Q: What does r2SCAN+rVV10//rev-vdW-DF2 give for the reaction Ru(acac)2(CO)2* → Ru(acac)2(CO)* + CO* on Ru(10-15) precovered with 5.9 CO per nm² (1.69 nm² cell, acac: acetylacetonate) (remark: the same calculation in rev-vdW-DF2 missed its lab check on clean surfaces' barriers; any barrier to entering the layer is left out)?
A: The energy of the transition state relative to the gas-phase reactant is -3.79 eV.

Task: estimate the rev-vdW-DF2 result for BH3* dissociation into BH2* + H* on the Mo(321) surface at an acac coverage of 1.8 nm⁻² (1.67 nm² cell, acac: acetylacetonate) (remark: this method missed its lab check on clean surfaces' barriers; the layer has a lower arrangement that the search missed; any barrier to entering the layer is left out).
Answer: energy of the transition state relative to the gas-phase reactant -2.98 eV